## bare Au(111) surface, Ti atom (in Cl3Ti; bonded to 3 Cl, and to 3 Au of the surface) of the adsorbed product of the step TiCl4 → TiCl3* + Cl*, coverage = 0.86/nm2
r²SCAN+rVV10 results
remark: the real surface's full reconstruction is left out; the product may have lower forms
shortest Ti–Cl bond: 2.19 Å
maximum Ti–Cl bond length: 2.20 Å
distance from Ti to the nearest surface Au atom: 2.75 Å
longest adsorbate–surface Ti–Au bond: 2.89 Å
height above the topmost non-hydrogen atom of the adsorbate-free surface: 2.3 Å

## reaction Rh(acac)(cod)* → Rh(cyclo[CH2CH2CHCHCH2CHCHCH])(acac)* + H* on Rh(111) precovered with 11.4 Al per nm², 1.57 nm² cell, acac: acetylacetonate, cod: 1,5-cyclooctadiene
optB88-vdW//rev-vdW-DF2 results
remark: the same calculation in rev-vdW-DF2 missed its lab check on clean surfaces' barriers; the layer has a lower arrangement that the search missed; the search may have missed a lower arrangement of the layer; it binds differently on the clean surface
ΔEa,app (covered − clean), with gas-phase reference states: -1.14 eV

## alpha-alumina [R-3c, No. 167], vacancy–vacancy complex (V_O–V_O), μ_tot(q = -1) = 1 μB, μ_tot(q = -2) = 0 μB
r2SCAN results
remark: such energies were too low in their lab check
vertical electron photoionization energy of the defect in charge state -2: 1.50 eV
vertical photoluminescence energy for hole capture at charge -2: 5.65 eV

## bare Ir(111) surface, Cl atom (bonded to 3 Ir of the surface) of the adsorbed product of the step MoCl4* → MoCl3* + Cl* (earlier: MoCl5 dissociates at its bond to Cl), coverage = 0.98/nm2
r²SCAN+rVV10 results
remark: the product may have lower forms
distance from Cl to the nearest surface Ir atom: 2.48 Å
longest adsorbate–surface Cl–Ir bond: 2.53 Å
height above the topmost non-hydrogen atom of the adsorbate-free surface: 1.9 Å

## amorphous phase of In-Ga-Zn-O with 10:1:1 cation stoichiometry, O atom (bonded to 2 In and 1 Ga at 1.83 to 2.19 Å), no defects, quench #7
r²SCAN with semicore states results
remark: such values missed their lab check; a learned potential made the glass
¹⁷O C_Q: 5.13 MHz

## HCOOH/rutile SnO2(110), hydroxylated (terminal OH: 4.7 nm⁻², bridging OH: 4.7 nm⁻²), intact molecule, surface coverage 0.78 nm^-2
r²SCAN+rVV10 results
net charge of the adsorbed species by Bader partitioning: -0.03 e
VL shift upon adsorption: -0.11 eV

## OH-bearing amorphous SiO2 in reconstructed form, with HCl added at 1.4 per nm², recoil ejection of SiCl(OH) from the surface, surface-normal impulse toward the vacuum on all of SiCl(OH), linked to the slab by 2 Si–O bonds, its Si located 2.65 Å below the uppermost atom, 1.45 nm² cell at 0 K
PBEsol on r²SCAN geometries results
remark: not checked against measurements; a learned potential made the glass
unrelaxed removal energy of neutral SiCl(OH) (all atoms fixed): 11.00 eV

## argutite (germanium dioxide), N substituting for O, total spin moment of 0 μB in the +5 charge state and 1 μB in the +4 charge state, with a metastable structure in the +4 charge state
r2SCAN results
remark: it has rearranged away from the named sites; the same atoms are lower as another defect; an unsure charge correction; such energies were too low in their lab check
vertical electron photoionization energy of the defect in charge state +4: 2.48 eV

## surface decomposition of CH3CHCH2* to CH3CCH2* + H* on the Al termination of Ni2Al3(10-11)
r²SCAN+rVV10//rev-vdW-DF2 results
remark: the same calculation in rev-vdW-DF2 missed its lab check
forward activation barrier from the adsorbed reactant: 1.28 eV
apparent activation energy relative to the gas-phase reactant: -0.38 eV

## Cu2O [Pn-3m], Cl on O's site, net spin 0 μB at charge +1 and 1 μB at charge 0
HSE06 results
remark: it has rearranged away from the named sites; one charge is never the lowest (negative U); such values missed their lab check
relaxation energy in charge state +1, from the equilibrium geometry of charge state 0: 0.95 eV

## initially bare α-MoO3(010) slab carrying 5.4 adsorbed HBr per nm², lateral cell area of 1.29 nm²
r²SCAN+rVV10 results
remark: a rebuilt layer, which a real surface needn't reach; from a provisional projection; the slab may be too thin
ICOHP before modification, averaged over the intact back bonds between O and lifted surface Mo bound to 1 added Br: -5.81 eV
ICOHP_avg of retained Mo–O back bonds following the modification step (lifted surface Mo coordinated by 1 introduced Br): -7.42 eV

## gallium occupying an arsenic lattice site near the interface of Al2O3 on As-terminated GaAs(001), 1.5 Å into the GaAs from interface 2, the lower As-terminated (001) face of GaAs against Al2O3, at a site bonded to 1 Al + 1 As + 2 Ga
TASK results
remark: one site in one model; includes a wider rearrangement of the stack; the same calculation in HSE06 missed its lab check
effective U for charge state -1: 0.55 eV

## baddeleyite-type hafnium oxide, Zr–Zr complex (Zr_Hf–Zr_Hf), μ_tot(q = 0) = 0 μB, μ_tot(q = -1) = 1 μB
r2SCAN results
remark: one charge would lose its carrier to a band; from an extrapolated curve; such barriers missed their lab check, and real ones can be far lower
classical e⁻ capture barrier (CCD curve crossing, q_initial = 0): 0.18 eV
Marcus barrier for electron capture in charge state 0: 0.19 eV

## amorphous Al2O3 sandwiched between TaN(001) electrodes with 4.8 additional O atoms/nm², O atom (bonded to 3 Al at 1.80 to 1.82 Å; 5.2 Å from the defect's centre; 3.8 Å into the amorphous Al2O3 from the electrode's outer plane) at an O vacancy (2.0 Å into the amorphous Al2O3 from the electrode's outer plane) in a stack
LAK ΔSCF on r²SCAN geometries results
remark: atoms' shifts narrowly missed their lab check; one small model of the interface; the stack has a lower, rebuilt form; includes a wider rearrangement of the stack
O 1s core-level shift relative to the same atom in the defect-free structure: 0.08 eV

## Mg at the Mo(110)/Ti(0001) coincidence interface, one impurity atom per 1.05 nm², near-coincidence match of 15:14 surface cells, in-plane rotation 0.4°, misfit accommodated by straining the titanium 1.4% and -0.6%
r2SCAN results
remark: this method missed its lab check; an idealized interface, with no sites tried inside the Ti; the partner has distorted; a lower, rearranged form isn't counted; the host has moments that may be an artifact
Rice-Wang change in work of separation per solute atom, solute on the Ti fracture surface (negative if embrittling): -1.20 eV
change in work of separation per unit area (solute on the Ti fracture surface): -0.18 J m⁻²

## Si dangling bond (backed by three Si) with added SH near the interface of SiO2 on Si0.75Ge0.25(001) strained to Si, Si0.75Ge0.25 side of interface 2, d = 0.8 Å
HSE06 results
remark: one site in one model; shallow levels aren't counted; a lower structure may be missing; its depth differs with its charge
thermodynamically stable charge state for all Fermi levels in the Si0.75Ge0.25 gap: 0.00 e

## bare Ru(0001) surface, Si atom (bonded to 2 H and 2 N) of intact adsorbed SiH2(NHtBu)2, coverage = 0.63/nm2
r²SCAN ΔSCF on r²SCAN+rVV10 geometries results
remark: not checked against measurements; at best metastable, as a reacted form is lower
core-level Si 2p3/2 binding-energy shift (relative to Si bonded to 2 H and 2 N in gaseous SiH2(NHtBu)2, after adding the adsorbate-free surface's work function): -0.26 eV
initial-state part of the Si 2p3/2 shift (relative to Si bonded to 2 H and 2 N in gaseous SiH2(NHtBu)2, after adding the adsorbate-free surface's work function): 1.05 eV
final-state (screening) part of the Si 2p3/2 shift (relative to Si bonded to 2 H and 2 N in gaseous SiH2(NHtBu)2, after adding the adsorbate-free surface's work function): -1.31 eV

## O-vacancy–2H complex near the interface of a SiO2 overlayer on the polar GaN faces, 1.4 Å deep in a-SiO2 on N-face GaN (000-1), interface 2
HISS results
remark: one site in one model; includes a wider rearrangement of the stack; not checked against measurements
binding energy of 2 H relative to free atoms (positive = bound), in charge state +2 before and after: 4.54 eV
energy gained on binding 2 isolated hydrogen atoms, Fermi level at mid-gap of GaN: 4.54 eV

## oxygen vacancy (V_O) in amorphous indium tin oxide with In:Sn = 5:1, 6 sites averaged, 2 In and 1 Sn around the O site
HSE06 results
remark: a learned potential made the glass; not checked against measurements; the RPA puts such levels lower in energy; some of its traps are shallow in r2SCAN, and may ionise in a larger cell; leaves out sites that trap nothing; at some sites another trap is over 1 eV lower
CTL (+2/0) depth from the CBM, including any downhill hop at each charge: -0.82 eV
+2/0 thermodynamic charge-state transition level below the conduction band minimum, one site for both charges: -0.50 eV

## the first intermediate in the aqueous oxidation of the Zn-Te bond of Zn(OH)(H2O)2-TeH (a cluster model of ZnTe) by Br2, 3 further explicit waters, etchant at 1 mol/L, multistep oxidation; at this point: with the bond whole and no new group other than water on the metal
ωB97M-V/SMD//B3LYP-D4 results
Wiberg index of the scissile Zn–Te bond to the leaving group: 0.29
q_IAO(central Zn): 1.48 e
leaving Te atom charge (IAO): 0.26 e

## 4H polytype of SiC (P6₃mc) with selenium substituted for 2.78% of its carbon atoms (1.3×10²¹ dopants per cm³), ordered neutral dopant array, h-type site with 4 silicon neighbours, undoped r2SCAN cell, mirror (m) site symmetry, no spin-orbit coupling
HSE06 on r²SCAN geometries results
remark: not checked against measurements; another form is close in energy, and other methods may prefer it
calculated mean height above the valence band edge of the impurity band in the forbidden gap: 2.13 eV
calculated energy of the in-gap impurity band bottom with respect to the valence band edge: 1.90 eV
calculated in-gap impurity band maximum above the valence band edge: 2.33 eV
filling factor of the impurity band within the energy gap: 100 %
Se-projected weight of the in-gap impurity band: 3 %
fraction of the in-gap impurity band localized on the nearest neighbors of Se: 25 %

## the gas-phase dissociation ScPhCl2⁺ (rearranged) → ScPhCl⁺ + Cl
ωB97M-V//ωB97X-D3(BJ) results
remark: not checked against measurements
E_diss at 0 K: 3.32 eV

## Ruddlesden-Popper Sr4Ti3O10 supercell (2 f.u.) in which Ca replaces 2 of the Sr atoms, lowest arrangement found, stress-free, space group Pc, the ideal Ruddlesden-Popper cell's axes a ≤ b
r²SCAN+rVV10 results
remark: not checked against measurements; the Ruddlesden-Popper cell can't hold tilts that may lower it; includes local shifts around the defects
mean polar displacement Δ_Ti along a: 0.027 Å
avg. Ti polar shift ∥ b: 0.027 Å
average Ti polar off-centering along c: 0.007 Å

## the reaction SiH4* → SiH3* + H* on Si-terminated PtSi(011) (axes b < a < c) precovered with 6.3 Cl per nm², 1.58 nm² cell
r²SCAN+rVV10//rev-vdW-DF2 results
remark: the same calculation in rev-vdW-DF2 missed its lab check on clean surfaces' barriers; the surface itself rearranges; it binds differently on the clean surface
ΔEa,app (covered − clean), with gas-phase reference states: 0.13 eV

## SiHCl3 adsorbate on RhSi(011) in the MnP structure type (axis setting b < a < c), Si-terminated and precovered with 10.1 F atoms per nm², simulation cell of 1.58 nm² in the surface plane
rev-vdW-DF2 results
remark: the surface itself rearranges; the layer rearranges into a lower form than its reference; may include a further rebuilding of the surface
net charge of the adsorbed species by Bader analysis: 0.09 e
adsorption-induced work function shift Δφ: -0.41 eV
largest harmonic frequency of the adsorbed species: 2248 cm^-1

## HCl/Ge(100) at a coverage of 0.8 HCl per nm² (starting from the clean p(2×2) buckled-dimer surface), recoil ejection of Cl from the surface, outward normal impulse on an outermost chlorine atom bound to 1 surface germanium atom, recoil energy 4.011 eV, one trajectory in a 1.28 nm² simulation cell at 0 K
r²SCAN molecular dynamics results
kinetic energy of the chlorine atom's motion normal to the surface at 13.13 fs into the trajectory: 3.11 eV
kinetic energy of the chlorine atom's motion normal to the surface at 24.12 fs into the trajectory: 2.27 eV
kinetic energy of the chlorine atom's motion normal to the surface at 41.72 fs into the trajectory: 1.40 eV
kinetic energy of the chlorine atom's motion normal to the surface at 61.52 fs into the trajectory: 0.93 eV
kinetic energy of the chlorine atom's motion normal to the surface at 83.52 fs into the trajectory: 0.71 eV

## antiferrodistortive strontium titanate, Co substituting for Ti, μ_tot(q = +1) = 2 μB, μ_tot(q = 0) = 1 μB
DD-r²SCAN results
remark: the same atoms are lower as another defect; the spin is unsure; depends on the cell's size; may include a distortion of the host itself
offset ΔQ of the potential energy curve minima for charge states +1 and 0: 2.03 amu^½ Å
maximum ionic displacement between the +1 and 0 charge states: 0.15 Å

## amorphous phase of In-Ga-Zn-O with 1:4:1 cation stoichiometry, O atom (bonded to 3 Ga; 2.63 Å from the defect) at an O vacancy holding two H (charge +2; as one H on metal and a hydroxyl; the missing O was bonded to 2 Ga and 1 Zn; nearest metals Ga at 1.9 Å, Ga at 2.2 Å, Zn at 2.6 Å, Ga at 3.0 Å and Ga at 3.6 Å)
r2SCAN results
remark: such values missed their lab check; a learned potential made the glass
¹⁷O C_Q: 5.15 MHz
quadrupolar asymmetry: 0.50

## bare W(110), C atom (bonded to 2 H, C and Zn, and to W of the surface) of intact adsorbed ZnEt2, coverage 0.88 per nm²
PBEsol ΔSCF on r²SCAN+rVV10 geometries results
remark: its lab check passed, but had no case like this; at best metastable, as a reacted form is lower
EB(C 1s) (EF = 0, calibrated to one experimental line): 283.88 eV

## the product complex of the gas-phase protolysis MnCp2 + CH3SH → Mn(CH3S)Cp + CpH, sextet
ωB97X-D3(BJ) results
Hirshfeld charge of the first reactant fragment: 0.23 e
integrated spin density on the atoms of reactant 1: 4.87

## bilayer of GaSe-type In2SeTe (Se-In-In-Te from the bottom) in AbbA CaaC stacking, stacking order: bottom → top, anions: uppercase
HSE06 on r²SCAN+rVV10 geometries results
remark: not checked against measurements
highest valence-band energy minus the top-side vacuum energy, at 0.15 of the way from the Γ point to the K point: -5.551 eV
proportion of the valence-band-edge state localised in layer 1 from the bottom: 60 %
proportion of the valence-band-edge state localised in layer 2 from the bottom: 40 %
CBM at Γ vs. vacuum (top surface): -4.027 eV
fraction of the CBM state localized on layer 1 from the bottom: 37 %
fraction of the CBM state localized on layer 2 from the bottom: 63 %

## Al2O3 on (0001) GaN, N atom (bonded to 3 Ga at 1.85 Å; 2.1 Å from the defect's centre; 3.5 Å into the GaN from the interface at the N face (000-1) of GaN) at a Ga vacancy (charge -2; spin moment 1 μB; 4.2 Å into the GaN from the interface at the N face (000-1) of GaN) in a stack
r²SCAN ΔSCF on HSE06 geometries results
remark: atoms' shifts narrowly missed their lab check; one small model of the interface; the glass has partly ordered; the mean of any spin-split line
N 1s binding energy shift referenced to the average in the interior of defect-free GaN: -2.11 eV